Calculated properties

Task: estimate the BEEF-vdW, on RPBE's structures result for the (100) surface of Sr3Ni2In3 (C2/m).
Answer: H adsorption energy (BEEF-vdW) -0.28 eV, O adsorption energy (BEEF-vdW) -1.50 eV and E_ads(H) − E_ads(O) (BEEF-vdW) 1.23 eV

Task: estimate the DFT-r2SCAN result for a (100)-oriented surface of A15 trivanadium silicide.
Answer: surface energy γ 2.5 J m-2

Q: What does DFT (LDA) give for Nb5C2 (C2/c)?
A: The mean atomic volume is 14 A^3/atom.

Task: estimate the r2SCAN+U result for Ba3Fe10SnO20 (C2/m).
Answer: density 4.86 g/cm³ and E_hull (compound itself excluded from the hull) 15 meV/atom

Q: What does DD-r2SCANH with spin-orbit coupling give for Sr6CdHf(BO3)6 (R-3)?
A: The lowest direct band-to-band transition energy minus band gap in DD-r2SCANH is 0.09 eV.

Q: What does r2SCAN+U give for LuCrO4 (I41/a)?
A: The net spin moment is 0.0 μ_B/atom.

Task: estimate the DFT-r2SCAN result for a (121)-oriented surface of perovskite dysprosium orthogallate (remark: 4f levels left out).
Answer: valence band maximum below the vacuum level 6.6 eV

Task: estimate the DFT-r2SCAN result for Sc2Ir3Ge5 (Ibam) (no spin).
Answer: mean atomic volume 17 A^3/atom